Simulation summary

Calculations on YNiGe2 in Cmcm (r2SCAN structure, axes a < c < b) with LAK yield a ballistic conductance per unit area across the (001) plane of 0.556 ×10¹⁵ S/m², a ballistic conductance per unit area across the (100) plane of 0.530 ×10¹⁵ S/m², a ballistic conductance per unit area across the (010) plane of 0.385 ×10¹⁵ S/m², a ballistic conductance per unit area across the (110) plane of 0.527 ×10¹⁵ S/m², a ballistic conductance per unit area across the (101) plane of 0.535 ×10¹⁵ S/m² and a ballistic conductance per unit area across the (011) plane of 0.551 ×10¹⁵ S/m².
Calculations on GeIrTi in Pnma, No. 62 (r2SCAN structure, axes b < a < c) with HSE06 yield a ballistic conductance per unit area across the (001) plane of 0.510 ×10¹⁵ S/m², a ballistic conductance per unit area across the (100) plane of 0.358 ×10¹⁵ S/m², a ballistic conductance per unit area across the (010) plane of 0.423 ×10¹⁵ S/m², a ballistic conductance per unit area across the (110) plane of 0.395 ×10¹⁵ S/m², a ballistic conductance per unit area across the (101) plane of 0.447 ×10¹⁵ S/m² and a ballistic conductance per unit area across the (011) plane of 0.464 ×10¹⁵ S/m².
Calculations on B20 cobalt monosilicide in P2_13, No. 198 with RPBE (remark: not checked against measurements) yield a ballistic conductance per unit area across the (001) plane of 0.0742 ×10¹⁵ S/m², a ballistic conductance per unit area across the (110) plane of 0.0745 ×10¹⁵ S/m², a ballistic conductance per unit area across the (111) plane of 0.0760 ×10¹⁵ S/m² and a mean ballistic G/A, averaged over all planes of 0.0747 ×10¹⁵ S/m².
With HSE06, we obtain for half-Heusler CuMgSb (r2SCAN structure) a ballistic conductance per unit area across the (001) plane of 0.111 ×10¹⁵ S/m², a ballistic conductance per unit area across the (110) plane of 0.114 ×10¹⁵ S/m² and a ballistic conductance per unit area across the (111) plane of 0.115 ×10¹⁵ S/m².